compound  space group  case  functional  remark  result
rutile-type CaBr2  P42/mnm  neutral Br vacancy, 24-atom cell  r2SCAN  -  total spin magnetic moment of the cell 0.999 μB; maximum spin magnetic moment on a single atom 0.048 μB
2H-SiC  P63mc  P substituting for C, 1 in 24  PBEsol+D3(BJ)  doubtful  total spin magnetic moment of the cell 0.318 μB; maximum spin magnetic moment on a single atom 0.004 μB
AlGaB4N6  Pm  Zn substituting for B (site 1 of 4), 1 in 8  PBEsol  doubtful: the moment doesn't fit the electron count, so bands are partly filled on this k-mesh  total spin magnetic moment of the cell 0.562 μB; maximum spin magnetic moment on a single atom 0.125 μB
SnGe2Si3N8  C2  indium at the silicon position (In_{Si}) (site 2 of 2), on 1 of 6 sublattice sites  PBE  doubtful: the cell isn't fully relaxed  total spin magnetic moment of the cell 0.998 μB; maximum spin magnetic moment on a single atom 0.185 μB
TiGeO4  Pnc2  bismuth at the titanium position (Bi_{Ti}), on 1 of 4 sublattice sites  LDA  doubtful  total spin magnetic moment of the cell 0.231 μB; maximum spin magnetic moment on a single atom 0.063 μB
zinc-blende Si0.5Sn0.5  -  neutral vacancy on the silicon sublattice (V_{Si}), 32-atom simulation cell  PBE+rVV10L  -  total spin magnetic moment of the cell 0.002 μB; maximum spin magnetic moment on a single atom 0.000 μB
ordered Zr0.5Ti0.5O2  Pmn21  aluminum at the titanium position (Al_{Ti}), on 1 of 4 sublattice sites  PBEsol+U  -  total spin magnetic moment of the cell 1 μB; maximum spin magnetic moment on a single atom 0.204 μB
ordered W0.5Mo0.5O3  P4cc  vanadium at the tungsten position, on 1 of 4 sublattice sites  PBE  doubtful: the moment doesn't fit the electron count, so bands are partly filled on this k-mesh  total spin magnetic moment of the cell 0.590 μB; maximum spin magnetic moment on a single atom 0.086 μB
Li2NbBiO6  R3  hafnium at the niobium position (Hf_{Nb}), on 1 of 4 sublattice sites  PBE  -  total spin magnetic moment of the cell 1 μB; maximum spin magnetic moment on a single atom 0.111 μB
GaIn6P7  R3m  neutral P vacancy (site 2 of 7), 42-atom cell  r²SCAN+rVV10  doubtful  total spin magnetic moment of the cell 0.333 μB; maximum spin magnetic moment on a single atom 0.027 μB
boron nitride (BN)  I-4m2  neutral vacancy on the boron sublattice (V_{B}), biaxially strained by -2% in the (001) plane, cell of 32 atoms  PBE  -  total spin magnetic moment of the cell 3 μB; maximum spin magnetic moment on a single atom 0.360 μB
Li2TaNbO6  R3  neutral antisite lithium on the niobium sublattice (Li_{Nb}), 40-atom simulation cell  PBE  -  total spin magnetic moment of the cell 4 μB; maximum spin magnetic moment on a single atom 0.720 μB
BiSbSeTe2  -  As substituting for Se in a sheet, 1 in 4  PW91  doubtful  total spin magnetic moment of the cell 0.095 μB; maximum spin magnetic moment on a single atom 0.025 μB
TiSnS3Se  P3m1  neutral antisite tin on the selenium sublattice (Sn_{Se}), 24-atom simulation cell  LDA  doubtful  total spin magnetic moment of the cell 0.280 μB; maximum spin magnetic moment on a single atom 0.077 μB
In4TeSe2S  P3m1  As substituting for Se (site 2 of 2), 1 in 8  PBE+D3(BJ)  doubtful: the moment doesn't fit the electron count, so bands are partly filled on this k-mesh  total spin magnetic moment of the cell 0.732 μB; maximum spin magnetic moment on a single atom 0.066 μB
alpha-cristobalite silicon(IV) oxide  -  neutral interstitial copper atom (Cu_{i}), 24-atom simulation cell  PBEsol+D3(BJ)  -  total spin magnetic moment of the cell 0.969 μB; maximum spin magnetic moment on a single atom 0.235 μB
Tl2VCS  P-6m2  P substituting for C, 1 in 7  HSE06  -  total spin magnetic moment of the cell 8.168 μB; maximum spin magnetic moment on a single atom 1.265 μB
sillimanite (Al2SiO5)  -  phosphorus at the oxygen position (P_{O}) (next to 1 Si), on 1 of 20 sublattice sites  mBJ  -  total spin magnetic moment of the cell 1 μB; maximum spin magnetic moment on a single atom 0.452 μB
silver chromium diselenide (AgCrSe2)  R3m  neutral interstitial fluorine atom (F_{i}), biaxially strained by +1% in the (0001) plane, cell of 28 atoms  PBE  -  total spin magnetic moment of the cell 20 μB; maximum spin magnetic moment on a single atom 2.801 μB
Ge2SiN4  I-42d  Al substituting for Ge, 1 in 8  PBE+D3  -  total spin magnetic moment of the cell 1 μB; maximum spin magnetic moment on a single atom 0.087 μB
M'-YTaO4  P2/c  As substituting for O (3-fold site), 1 in 16  PBEsol  -  total spin magnetic moment of the cell 0.999 μB; maximum spin magnetic moment on a single atom 0.291 μB
tetragonal PbTiO3  P4mm  Bi substituting for Ti, 25% Bi  PBE  -  total spin magnetic moment of the cell 0.999 μB; maximum spin magnetic moment on a single atom 0.162 μB
ordered SnS1.75Se0.25  P3m1  arsenic at the sulfur position (As_{S}) (site 3 of 7), on 1 of 21 sublattice sites  r²SCAN+rVV10  -  total spin magnetic moment of the cell 1 μB; maximum spin magnetic moment on a single atom 0.289 μB
GaAl2N3  Cm  neutral N vacancy (site 3 of 6), 36-atom cell  PBE  doubtful: the moment doesn't fit the electron count, so bands are partly filled on this k-mesh  total spin magnetic moment of the cell 0.777 μB; maximum spin magnetic moment on a single atom 0.127 μB
BiSb3Se3Te3  Cm  neutral vacancy on the antimony sublattice (V_{Sb}) (site 2 of 3), 30-atom simulation cell  LDA  doubtful  total spin magnetic moment of the cell 0.003 μB; maximum spin magnetic moment on a single atom 0.001 μB
Ag2InGaS4  I-4  neutral Ag-on-Ga antisite, 32-atom cell  revPBE  -  total spin magnetic moment of the cell 0.013 μB; maximum spin magnetic moment on a single atom 0.001 μB
beta-indium(II) selenide  P63/mmc  neutral antisite indium on the selenium sublattice (In_{Se}), 32-atom simulation cell  PBE  doubtful  total spin magnetic moment of the cell 0.358 μB; maximum spin magnetic moment on a single atom 0.029 μB
ordered Sn0.0625Ge0.9375  P3m1  neutral vacancy on the germanium sublattice (V_{Ge}) (site 6 of 15), 48-atom simulation cell  r2SCAN  doubtful: the moment doesn't fit the electron count, so bands are partly filled on this k-mesh  total spin magnetic moment of the cell 0.587 μB; maximum spin magnetic moment on a single atom 0.101 μB
TaMoCo6  P-6m2  nickel at the cobalt position (Ni_{Co}) (site 2 of 2), on 1 of 18 sublattice sites  PBEsol  doubtful  total spin magnetic moment of the cell 1.675 μB
SnC3O8  C2  Al substituting for C (site 2 of 2), 1 in 6  PBEsol  -  total spin magnetic moment of the cell 1 μB; maximum spin magnetic moment on a single atom 0.165 μB
Na3As-type trilithium phosphide  -  silicon at the phosphorus position (Si_{P}), 1-in-18 doping, with +2% equibiaxial strain parallel to (0001)  HSE03  doubtful  total spin magnetic moment of the cell 1 μB
CdZn5S3Se3  P3m1  Sb substituting for S (site 2 of 3), 1 in 9  r2SCAN  doubtful: the moment doesn't fit the electron count, so bands are partly filled on this k-mesh  total spin magnetic moment of the cell 0.557 μB; maximum spin magnetic moment on a single atom 0.125 μB